Ru3PtGa4 (R-3m), Ge substituting for Ga (14-fold site), 1 in 16; r2SCAN+SOC; density of states within about 0.4 eV of the Fermi level: 0.304 states/eV per atom
La2AsTe (R-3m), neutral H interstitial, 28-atom cell; HSE12; density of states within about 0.4 eV of the Fermi level: 0.290 states/eV per atom